Q: What does DD-PBE0 on HSE06 geometries give for a missing As atom in zincblende GaAs (F-43m) (charge +2, spin 1/2, about C3v symmetry, nucleus: As with 4 Ga at 2.45 to 2.46 Å, 6.02 Å from the atom with the most spin, mean of 3 alike) (remark: this charge is never the stable one; the isotropic part lacks core polarization)?
A: The ⁷⁵As isotropic hyperfine coupling constant a_iso is 8.37 MHz and the axial hyperfine interaction parameter b for ⁷⁵As (where A∥ = a + 2b) is 3.08 MHz.